DFT results

Task: estimate the HSE06 at r2SCAN's lattice result for the vacancy-P pair (V$_{\mathrm{N}}$–P$_{\mathrm{N}}$) in gallium nitride (defect charge -1, Cs point symmetry).
Answer: mean distance from P to 4 Ga neighbours (for the defect's P) 2.251 Å